clean (111) surface of copper, surface Cu atom (bonded to 9 Cu, and to Cl of the adsorbate; level with the adsorbate-free surface's top heavy atom) beside intact adsorbed BCl2, at a coverage of 1.14/nm² by r2SCAN+rVV10 → min. Cu-Cu bond distance 2.51 angstrom, upper end of the Cu–Cu bond-length range 2.57 angstrom, interatomic distance of the Cu-Cl bond (substrate to adsorbate) 2.72 angstrom